DFT results

| formula | system | method | remark | result |
|---|---|---|---|---|
| rutile-type TiO2 with 2 substitutional Sc on the Ti sublattice and 1 vacancy on the O sublattice per 8-formula-unit cell | (110) film held at -2% biaxial epitaxial strain, most favorable configuration found, Imm2 (No. 44), ideal rutile coordinate system with a ≤ b | LDA | the same calculation in PBEsol on the r2SCAN+rVV10 structure missed its lab check; for one orientation of the dopants | clamped-ion permittivity ε_∞,a 5.65; ion-clamped dielectric constant along b 5.65; high-frequency relative permittivity parallel to the c axis 6.33 |
| amorphous In-Ga-Zn oxide (In:Ga:Zn = 2:1:1) | Zn atom (bonded to 4 O; 3.52 Å from the defect) at an O vacancy (charge +2; the missing O was bonded to 2 In, 1 Ga and 1 Zn; nearest metals In at 2.1 Å, Zn at 2.4 Å, Ga at 2.4 Å, In at 2.7 Å and In at 3.5 Å) | r2SCAN | such values missed their lab check; a learned potential made the glass; the structure isn't a minimum in HSE06 | electric quadrupole interaction constant C_Q(⁶⁷Zn) -20.9 MHz; EFG tensor asymmetry 0.43 |
| unsupported (010) nanosheet comprising 7 cationic layers of m-HfO2 (P21/c) | clean surface | PBEsol on r2SCAN+rVV10 geometries | not checked against measurements | specific surface energy (mean of both faces) 1.50 J/m^2; energy above the bulk monoclinic (P21/c) polymorph 353.6 meV per cation; absolute vacuum-level difference between the two surfaces 0.00 eV |
| Si-terminated C54 TiSi2(111) slab with C substituted at one Si site 4.4 Å below the surface | a < b < c setting, C relaxes off-site | RPBE on rescaled rev-vdW-DF2 geometries | the same calculation in rev-vdW-DF2 missed its lab check on pure metals; the clean surface is partly reconstructed | energy cost of replacing one silicon atom by carbon, relative to gaseous CH4 less 2 H2 and to solid silicon 4.20 eV |
| epitaxial Rh strained to the in-plane lattice of Pt(100) | - | rev-vdW-DF2 | the same calculation in r2SCAN+rVV10 missed its lab check on wetting | incremental formation energy per atom of layer 1 vs. unstrained bulk metal (negative values indicate wetting) 0.32 eV; differential formation energy per atom of monolayer 2 (reference: unstrained bulk metal) -0.04 eV; differential formation energy per atom of monolayer 3 (reference: unstrained bulk metal) 0.04 eV; Δγ for the first monolayer, bulk-metal reference 0.65 J/m^2; E_b(1 ML) = (E_slab + N E_atom − E_ML/slab)/N 5.79 eV; burial energy per atom of the first monolayer, below the substrate's top layer -0.42 eV |
| the gas-phase dissociation RuI(CO)2 → RuI(CO) + CO | - | r2SCAN-D4//ωB97X-D3(BJ) | not checked against measurements; a ground state's spin is unsure | energy required to break the bond at T = 0 K 2.54 eV |
| glassy Ga2O3 | Ga atom (neighbours O at 1.85, 1.91 and 1.94 Å; H at 1.58 Å; nearest metal Ga at 2.69 Å; 1.58 Å from the defect) at interstitial H (charge -1; as H on metal; nearest metals Ga at 1.6 Å, Ga at 2.1 Å, Ga at 2.8 Å, Ga at 2.8 Å and Ga at 3.5 Å) | r2SCAN | not checked against measurements; a learned potential made the glass; usually not the lowest form at this charge; without the cell's charged background, about 0.2 eV higher per unit of positive charge; with the core hole its sign may differ | ΔE_B(Ga 1s, initial state) with respect to the pristine-film Ga average 0.08 eV; initial-state Ga 1s core-level shift (CLS) from the same atom's binding energy in the pristine structure -0.03 eV |
| lone platinum atom on a free-standing one-layer 1T-TiS2 membrane with two S vacancies, one in each face and as near each other as possible | - | RPBE on r2SCAN+rVV10 geometries | the same calculation in r2SCAN+rVV10 missed its lab check; the empty opening is metastable | E_b at the lowest-energy site, relative to the free atom (positive = bound) 4.51 eV; E_TS − E_free atom for penetration through the sheet -3.64 eV; energy relative to an adatom on the pristine sheet at its deepest site -0.86 eV; relative energy of the pass-through transition state (zero: adatom on pristine sheet) 0.01 eV |
| bare molybdenum(110) | inhibitor layer of trimethoxy(propyl)silane (bound by Si(nPr)(OMe)3 → SiC5H13O2* + CH2O* + ½ H2), slab cell with a surface area of 1.54 nm² | optB88-vdW//r2SCAN+rVV10 | r2SCAN+rVV10 missed its lab check on layers' densities and losses; its electronic state is in doubt; the first product reacted further | mean reaction energy of the molecules added between 2 and 2.6 per nm² 0.91 eV |
| gas-phase dissociative ionization e⁻ + CuCp(PF3) → Cu(PF3) + Cp⁺ + 2 e⁻ | - | r2SCAN-D4//ωB97X-D3(BJ) | not checked against measurements | thermochemical threshold at 0 K 12.12 eV |
| polar Pca2₁ ZrO2 containing Ba on 3.12% of cation sites together with compensating O-site vacancies on 1.56% of O sites | coherently strained (111) film, -2% biaxial, disorder represented by one Zr31BaO63 quasirandom cell, single ferroelectric domain, 1-axis long, 3-axis parallel to the fluorite-referenced polarization | r2SCAN+rVV10 | not checked against measurements | effective d33 of a film clamped by its substrate, along the film normal -4.30 pm/V |
| interstitial O near the a-Al2O3/a-InGa3Zn2O8 interface | 0.9 Å into the amorphous InGa3Zn2O8 from interface 2, bonded to 1 Al + 1 Ga + 1 O at charge +2, bonded to 1 Ga + 1 In + 1 Zn at charge -2 | TASK | one site in one model; includes a wider rearrangement of the stack; the defect moves or rebonds away from this site; not converged with the cell's size; its depth differs with its charge; the same calculation in HSE06 missed its lab check | effective Hubbard correlation energy U of the defect at charge 0 0.50 eV; effective Hubbard correlation energy U of the defect at charge -1 0.02 eV |
| 2×1 reconstruction of the Si0.5Ge0.5 (100) surface terminated with one chlorine per dimerized atom | SiH4 adsorbed, 1.22 nm² periodic slab, gas held at 10 Pa | transition-state theory on ωB97M-V//r2SCAN+rVV10 | not checked against measurements; one random arrangement of the alloy | base-10 logarithm of the equilibrium fractional coverage of the intact adsorbate at 250 °C, without reactions -8.0 |
| clean α-Al2O3(0001) surface | surface O atom (bonded to 2 Al, and to Si of the adsorbate; 0.2 Å above the adsorbate-free surface's top heavy atom) beside reacted SiH4 (split into SiH3 (on Al and O) and H (on Al)), coverage 0.73 × 10¹⁴ cm⁻² | r2SCAN on r2SCAN+rVV10 geometries | other products may be lower | O Bader charge (ground state) -1.68 e; QTAIM charge of O in the presence of the core hole, including the hole's charge -0.98 e |
| reaction Ru(C2H5)Cp(CO)2* → Ru(CH3CH)Cp(CO)2* + H* on Ru(0001) precovered with 1.3 (Cp) per nm² | lateral cell area: 1.59 nm² | harmonic transition-state theory on r2SCAN+rVV10//rev-vdW-DF2 | the same calculation in rev-vdW-DF2 missed its lab check on clean surfaces' barriers; may be too fast, as any rise to the separated fragments isn't counted | lg(k_fwd/s⁻¹) at 200 °C 11.3; lg(k_fwd/s⁻¹) at 300 °C 11.6; lg(k_fwd/s⁻¹) at 400 °C 11.8; log10 of the unblocked reaction probability per gas-surface encounter at 300 °C (no blocking by the layer) 0.0 |
| Si DB backed by three O atoms near the Si0.5Ge0.5(001)/SiO2 interface, Si0.5Ge0.5 strained to Si | 3.6 Å into the amorphous SiO2 from interface 2, total charge 0, reaction: Si• + H2O → Si-OH + H | LC-ωPBE | one path at one site in one model; an end point may not be fully relaxed; more than one step, with one saddle converged; the path dips below its start; not checked against measurements | forward activation energy 0.70 eV |
| a-TiO2 with a surface OH coverage of 4.1 per nm² | reaction O-H* + Hf(MeCp)2Me(OMe) → O-Hf(MeCp)2(OMe)* + CH4 (Hf(MeCp)2Me(OMe) = methoxo(methyl)bis(methylcyclopentadienyl)hafnium), slab cell with a surface area of 1.46 nm² | r2SCAN+rVV10 | one patch of a glass that a learned potential made | net Bader charge of the reacting H atom at the TS 0.54 e; net Bader charge of the reacting Hf atom at the TS 2.30 e; net Bader charge of the reacting C atom at the TS -0.46 e |
| interstitial oxygen in low-density amorphous InGaZnO4 (5.24 g/cm³) | site forming a peroxide in charge state 0, one O bonded to two Ga (1.94 and 1.97 Å), the other to Zn (1.97 Å) and In (2.34 Å) | r2SCAN | a learned potential made the glass; not checked against measurements, and a related check on crystals missed; one site in one model; includes a lasting rearrangement of the glass | transition level (0/2-) above E_v 0.81 eV |
| F-doped Rh Σ5 (310)[001] symmetric tilt grain boundary (fcc) | areal solute density 1/0.91 nm⁻² | RPBE | only its sign in r2SCAN was checked against measurements | Rice-Wang strengthening energy per solute atom (positive = strengthening, negative = embrittling), solute in its most stable site on either fracture surface -2.69 eV |
| substitutional N on the O site in amorphous In-Ga-O (In:Ga = 1:1) | O site whose first shell was Ga (1.89, 1.92, 2.20 Å) and In (2.16 Å), electron chemical potential at the CBM, atomic chemical potentials set by ½N2 and ½O2 | HISS | a learned potential made the glass; not checked against measurements, and a related check on crystals missed; one site in one model; includes a lasting rearrangement of the glass | E_f (q = +1) 6.31 eV |
| Mo(C6H6)2/a-SiO2 (2.1 OSiMe3 nm⁻², 2.1 OH nm⁻²) | adsorbed without dissociation, 0.69/nm² | HSE06-D3//r2SCAN+rVV10 | not checked against measurements; one small patch, and a learned potential made the glass; the surface is metastable, as it has a lower form | adsorption energy (negative if bound) -0.94 eV |
| a-Si3N4 with 4.3 F/nm² and 4.3 NH/nm² | inhibitor layer of butanethiol (bound by BuSH → C4H9S* + H*, opening a bond of the surface), slab cell with a surface area of 1.16 nm² | r2SCAN+rVV10 | this method missed its lab check on layers' densities and losses; one patch of a glass that a learned potential made; sensitive to the site; the slab has a lower form; this layer may not form | mean reaction energy of the molecules added between 0 and 0.9 per nm² -1.67 eV; mean reaction energy of the molecules added between 0.9 and 1.7 per nm² -1.11 eV; mean reaction energy of the molecules added between 1.7 and 2.6 per nm² -0.30 eV |
| non-polar orthorhombic (Pbcn) Hf0.5Zr0.5O2 with Gd on 3.12% of the cation sites and F on 1.56% of the anion sites | stress-free, one quasi-random Zr16Hf15GdO63F cell | HSE06 on r2SCAN+rVV10 geometries | not checked against measurements | energy relative to the polar orthorhombic Pca2_1 phase 28.0 meV per formula unit |
| gaseous Ni(PH3)⁺ | cation of: (phosphine)nickel | ωB97M-V//ωB97X-D3(BJ) | - | multiplicity of the electronic ground state 2 |
| Al-Sc compound Al3Sc | (332) facet, L12 structure, unreconstructed, vicinal to (111), second lowest-energy edge termination in PBEsol at midway chemical potentials, whose least coordinated atom is Sc with 7 neighbours, with 0.33 more Sc atoms per period than the crystal and its terraces would have | LDA on rescaled PBEsol geometries | not checked against measurements | workfunction 4.26 eV |
| Si–C bond cleavage by HF in the low-k organosilicate cluster model SiF3-CH3 in aqueous solution | no further explicit waters, etchant at 1 mol/L, direct path with no adduct | r2SCAN-D4/SMD//B3LYP-D4 | this method missed its lab check; the change with temperature is unreliable | per-bond log10 TST rate (rate in s⁻¹) for 1 M etchant at T = 80 °C -10.4 |
| indium zinc oxide (amorphous, 1 In per 3 Zn) | O atom (bonded to 2 In and 2 Zn; 3.54 Å from the defect) at an O vacancy (charge 0; the missing O was bonded to 2 In and 2 Zn; nearest metals Zn at 1.6 Å, Zn at 1.8 Å, In at 1.9 Å, In at 2.8 Å and Zn at 2.9 Å) | r2SCAN | not checked against measurements; a learned potential made the glass; with the core hole its sign may differ | ΔE_B(O 1s, initial state) with respect to the pristine-film O average 0.24 eV; initial-state O 1s core-level shift (CLS) from the same atom's binding energy in the pristine structure -0.12 eV |
| gas-phase reaction TiCp2Me2 + H2 → TiCpHMe2 + CpH | - | ωB97M(2)//PBE0-D3(BJ) | not checked against measurements | ΔrH(298 K) 189.2 kJ mol⁻¹ |
| NaCl-type Al0.75Sc0.25N with O substituting 6.25% of the anions, charge-balanced by vacancies on 2.08% of the cation sites | fully relaxed, single Al35Sc12N45O3 SQS | PBEsol | the same calculation in r2SCAN+rVV10 missed its lab check | energy difference from the wurtzite phase, E − E_wurtzite 75.5 meV per formula unit |
| gaseous TeBr2 | name: tellurium dibromide | ωB97M-V without VV10//ωB97X-D3(BJ) | - | μ 1.44 D |
| bare monoclinic ZrO2(-111) | N atom (in C6H18HfN3; bonded to 2 C and Hf, and to Zr of the surface; one of 2 alike) of the adsorbed product of the step Hf(NMe2)4 → Hf(NMe2)3* + NMe2*, coverage 0.75 per nm² | PBEsol ΔSCF on r2SCAN+rVV10 geometries | not checked against measurements; the product may have lower forms | N 1s core-electron binding energy shift (ΔCEBE) relative to N coordinated by 2 C and one Hf in the free TDMAH molecule 0.06 eV |
| the reaction BH2OC(CF3)(CHC(CF3)(O))* → hfac* + BH2* on Ir(211) | hfac: hexafluoroacetylacetonate | harmonic transition-state theory on optB88-vdW//rev-vdW-DF2 | the same calculation in rev-vdW-DF2 missed its lab check on barriers; a bond is so stretched that an adsorbate may be little more than its pieces; a lower path, on which other bonds change too, may exist; the barrier may be far too high, as the path may not begin at the reactant's lowest pose; further bonds break past the saddle | lg(k_fwd/s⁻¹) at 200 °C 3.9; lg(k_fwd/s⁻¹) at 300 °C 5.4; lg(k_fwd/s⁻¹) at 400 °C 6.5 |